Calculated properties

Q: What does LAK + Boltzmann transport with a constant mean free path give for CrB-type HfAl (Cmcm) (r2SCAN structure, axes a < c < b) (remark: the same calculation in r2SCAN missed its lab check; so anisotropic that a polycrystal's value can lie far from the mean)?
A: The apparent charge-carrier density from the modulus of the mean Hall constant at 295 K is 1.24 ×10²² cm⁻³ and the μ_H/λ at 295 K (mean free path λ in nm) is 4.03 cm²/(V s).